crystal; system; theory; remark; result
OH-terminated amorphous SiO₂ (4.1 OH nm⁻²); "C atom (in a molecule with no bond to the surface; bonded to 2 H, N and C) of intact adsorbed HNEtMe, 0.69 nm⁻² coverage"; r2SCAN+rVV10; "one small patch, and a learned potential made the glass; the surface is metastable, as it has a lower form; at best metastable, as a reacted form is lower"; "shortest C-H bond distance 1.09 angstrom; largest bond length d(C–H) 1.10 angstrom; bond distance R(C–N) 1.47 angstrom; internuclear distance of the carbon-carbon bond 1.51 angstrom; height above the topmost non-hydrogen atom of the adsorbate-free surface -0.5 angstrom"
TiN(111), with a full layer of NH in the places of the next N; "C atom (in C6H18N3Ti; bonded to 2 H, N and C; one of 2 alike) of the adsorbed product of the step N-Ti(NEtMe)3* + NH3 → N-Ti(NH2)(NEtMe)2* + HNEtMe (earlier: Ti(NEtMe)4 binds at N-H and loses NEtMe as HNEtMe), coverage 1.08 per nm²"; r2SCAN+rVV10; "an idealized termination; the product may have lower forms"; "shortest C-H bond distance 1.09 angstrom; largest bond length d(C–H) 1.10 angstrom; bond distance R(C–N) 1.46 angstrom; internuclear distance of the carbon-carbon bond 1.53 angstrom; height above the topmost non-hydrogen atom of the adsorbate-free surface 3.7 angstrom"
bare (0001)-oriented ruthenium surface; "C atom (bonded to 2 H, N and C; C-N 1.45 Å, C-C 1.53 Å) of intact adsorbed Zr(NEtMe)4, 0.63 nm⁻² coverage"; r2SCAN+rVV10; -; "shortest C-H bond distance 1.09 angstrom; largest bond length d(C–H) 1.11 angstrom; height above the topmost non-hydrogen atom of the adsorbate-free surface 5.6 angstrom"
bare AlN(10-10); "C atom (in C4H10AlO; bonded to 3 H and Al) of reacted AlMe2(OiPr) (split into C4H10AlO (on Al and N) and CH3 (on Al)), coverage 0.59 per nm²"; r2SCAN+rVV10; other products may be lower; "shortest C-H bond distance 1.09 angstrom; largest bond length d(C–H) 1.10 angstrom; bond distance R(C–Al) 1.94 angstrom; height above the topmost non-hydrogen atom of the adsorbate-free surface 3.2 angstrom"
ZrO₂(1̄11) (monoclinic, hydroxylated, bridging OH at 4.5 nm⁻²); "C atom (bonded to 3 H and N; C-N 1.46 Å; one of 7 alike) of intact adsorbed Zr(NMe2)4, 0.75 nm⁻² coverage"; r2SCAN+rVV10; a bond of the surface opens; "shortest C-H bond distance 1.09 angstrom; largest bond length d(C–H) 1.10 angstrom; height above the topmost non-hydrogen atom of the adsorbate-free surface 1.6 angstrom"
bare (110)-oriented molybdenum surface; "C atom (bonded to 3 H and Si; one of 3 alike) of intact adsorbed SiMe3(OH), 0.89 nm⁻² coverage"; r2SCAN+rVV10; -; "shortest C-H bond distance 1.09 angstrom; largest bond length d(C–H) 1.10 angstrom; bond distance R(C–Si) 1.85 angstrom; height above the topmost non-hydrogen atom of the adsorbate-free surface 3.7 angstrom"